DFT results

* alpha-quartz SiO2, zirconium dopant on a silicon site next to interstitial sodium, lowest-energy configuration for each charge state: DD-r²SCAN (remark: not checked against measurements) relaxation volume (charge +1, Fermi level at the valence band top) 36.8 Å³, relaxation volume (charge +1, Fermi level at the conduction band bottom) 57.4 Å³, slope of the formation energy with tensile biaxial strain in the (001) plane (charge +1, Fermi level at the valence band top) -185 meV/%, slope of the formation energy with tensile strain under uniaxial stress along [100] (charge +1, Fermi level at the valence band top, minimum over orientations) -148 meV/%, slope of the formation energy with tensile strain under uniaxial stress along [100] (charge +1, Fermi level at the valence band top, maximum over orientations) -7 meV/%
* m-HfO2, yttrium dopant on a hafnium site next to a vacant oxygen site, lowest-energy configuration for each charge state: DD-r²SCAN (remark: not checked against measurements) relaxation volume (charge 0) 4.6 Å³
* wurtzite GaN in P63mc, As on N's site next to Be on Ga's site, in its lowest form at each charge: HSE (remark: not checked against measurements) relaxation volume (charge -1, Fermi level at the valence band top) 9.7 Å³, relaxation volume (charge -1, Fermi level at the conduction band bottom) 3.6 Å³, slope of the formation energy with tensile biaxial strain in the (001) plane (charge -1, Fermi level at the valence band top) -160 meV/%, slope of the formation energy with tensile strain under uniaxial stress along [100] (charge -1, Fermi level at the valence band top, minimum over orientations) -66 meV/%, slope of the formation energy with tensile strain under uniaxial stress along [100] (charge -1, Fermi level at the valence band top, maximum over orientations) -30 meV/%
* diamond (C), tin–vacancy pair, lowest-energy configuration for each charge state: r²SCAN relaxation volume (charge 0) 10.5 Å³, slope of the formation energy with tensile biaxial strain in the (001) plane (charge 0) -529 meV/%, slope of the formation energy with tensile strain under uniaxial stress along [110] (charge 0, minimum over orientations) -401 meV/%, slope of the formation energy with tensile strain under uniaxial stress along [110] (charge 0, maximum over orientations) -121 meV/%